Simulation summary

pristine Ir(111), surface Ir atom (bonded to 9 Ir, and to N of the adsorbate; 0.1 Å above the adsorbate-free surface's top heavy atom; one of 3 alike) beside intact adsorbed NH, coverage 0.98 per nm² by r2SCAN on r2SCAN+rVV10 geometries -> atoms-in-molecules (AIM) charge on Ir in the ground state 0.15 e, Bader charge on core-ionised Ir, counting the hole's positive charge -0.01 e
an extra Ir atom in fluorosilicate glass (SiOF) with 7% F, charge +1, mean over cells' lowest sites by DFT-r2SCAN (remark: the glass is a bond-switching model) -> Bader charge on the Ir atom 0.54 e, M_tot 0.7 μ_B
one Ir atom on a free-standing 1H-WS2 sheet with a WS3 vacancy complex cut from the top side, three S neighbours of the missing W being absent, where it lands from above by r2SCAN+rVV10 -> Bader charge on the Ir atom -0.18 e, m_Hirshfeld(Ir) 0.07 μ_B, M_tot 1 μ_B, shortest Ir-S distance 2.30 angstrom, shortest Ir-W distance 2.85 angstrom
one Ir atom on free-standing graphene with a six-atom hole (one ring), where it lands by r2SCAN+rVV10 -> Bader charge on the Ir atom 0.48 e, shortest Ir-C distance 1.86 angstrom
one Ir atom adsorbed on a freestanding 1H-MoS2 monolayer bearing one upper-surface V_S, at 6% biaxial tension, where it lands from below by r2SCAN+rVV10 -> Bader charge on the Ir atom -0.15 e, m_Hirshfeld(Ir) 0.07 μ_B, M_tot 1 μ_B, shortest Ir-S distance 2.29 angstrom, shortest Ir-Mo distance 2.43 angstrom
Ru [P63/mmc], Ir on Ru's site at the coherent twin boundary on (10-11) by DFT-r2SCAN -> Bader charge of Ir at the tighter fault-plane site -0.43 e, shortest Ir–neighbor bond length on the tighter site in the fault plane 2.549 angstrom, iridium Bader net charge away from the fault (bulk-like site) -0.43 e, shortest bond length of Ir in the bulk-like region away from the fault 2.653 angstrom, relaxation volume at a bulk-like site far from the fault plane 0.7 Å^3